Simulation summary

Au5In3 (space group Cmcm) | r²SCAN | interband ε2 at 3 eV: 6.0 | interband ε2 at 5 eV: 4.2